Calculated properties

At the anisotropic Eliashberg theory in r²SCAN level, AgPd2H2 (P-3m1) shows an anisotropic Eliashberg T_c (r2SCAN) of 1.7 K. According to anisotropic Eliashberg theory in r²SCAN, IrAs2 (Pa-3) has an anisotropic Eliashberg T_c (r2SCAN) of 20.1 K. At the anisotropic Eliashberg theory in r²SCAN level, NbTiLiN3 (Imm2) shows an anisotropic Eliashberg T_c (r2SCAN) of 17.7 K. According to anisotropic Eliashberg theory in r²SCAN, AlZr2 (I4/mcm) has an anisotropic Eliashberg T_c (r2SCAN) of 1.8 K. According to anisotropic Eliashberg theory in r²SCAN, spinel Zr2CuS4 has an anisotropic Eliashberg T_c (r2SCAN) of 1.4 K. According to anisotropic Eliashberg theory in r²SCAN, Bi8La7Ba (Fm-3m) has an anisotropic Eliashberg T_c (r2SCAN) of 0.0 K. At the anisotropic Eliashberg theory in r²SCAN level, ZnRu2Nb (Fm-3m) shows an anisotropic Eliashberg T_c (r2SCAN) of 1.5 K. According to anisotropic Eliashberg theory in r²SCAN, AuCu3-type Sn3Th has an anisotropic Eliashberg T_c (r2SCAN) of 3.1 K. Experiment gives Sn3Th (Pm-3m) a superconducting temperature of 3.33 K (L1_2). At the anisotropic Eliashberg theory in r²SCAN level, SrBa (Pm-3m) shows an anisotropic Eliashberg T_c (r2SCAN) of 0.0 K. According to anisotropic Eliashberg theory in r²SCAN, Mo2TiScC4 (P-3m1) has an anisotropic Eliashberg T_c (r2SCAN) of 34.7 K. At the anisotropic Eliashberg theory in r²SCAN level, Ga2AuLi2 (R-3m) shows an anisotropic Eliashberg T_c (r2SCAN) of 0.0 K. At the anisotropic Eliashberg theory in r²SCAN level, Rh3NaB2 (P6/mmm) shows an anisotropic Eliashberg T_c (r2SCAN) of 1.1 K. According to anisotropic Eliashberg theory in r²SCAN, GaTa3B4 (P-6m2) has an anisotropic Eliashberg T_c (r2SCAN) of 0.9 K. According to anisotropic Eliashberg theory in r²SCAN, Y2Sc4TlPbC2 (I4/mmm) has an anisotropic Eliashberg T_c (r2SCAN) of 0.0 K. According to anisotropic Eliashberg theory in r²SCAN, Tc3MoZrSc (R3m) has an anisotropic Eliashberg T_c (r2SCAN) of 8.6 K. At the anisotropic Eliashberg theory in r²SCAN level, Sn2LiAs2 (R-3m) shows an anisotropic Eliashberg T_c (r2SCAN) of 2.7 K.